clean (0001) surface of ruthenium, reaction Ru(dmbd)(CO)3 → C9H9O3Ru* + H* (by C-H scission; Ru(dmbd)(CO)3 = tricarbonyl(2,3-dimethylbutadiene)ruthenium) at a full inhibitor layer of trimethoxy(propyl)silane (bound by Si(nPr)(OMe)3 → SiC6H15O3* + ½ H2; 1.9 per nm²), lateral cell area 1.57 nm², under 10 Pa of gas | transition-state theory on optB88-vdW//r2SCAN+rVV10 (remark: not checked against measurements; an unconfirmed saddle; the inhibitors move aside, over an unknown barrier; with estimated vibrations) | Arrhenius activation energy of the surface reaction starting from the adsorbed state at 250 °C: 1.50 eV | log10 of the rate constant from the adsorbed state in s⁻¹ at 250 °C: -2.7 | base-10 logarithm of the reverse rate coefficient in s⁻¹ at 250 °C: 7.8 | log10 of the reaction probability at 250 °C: -15.8